Q: What does HSE06 hybrid DFT give for a C dangling bond (backed by three Si, a C adatom over a second-layer C) with B in place of the C near the interface of SiO2 on the polar faces of 4H-SiC (0.4 Å into the amorphous SiO2 from interface 1, the Si face, (0001), of 4H-SiC against SiO2) (remark: one site in one model; a metastable level; this method missed its lab check)?
A: The Fermi level above the 4H-SiC VBM at which charge states +2 and +1 have equal formation energy is 0.23 eV and the Fermi level above the 4H-SiC VBM at which charge states +1 and 0 have equal formation energy is 0.08 eV.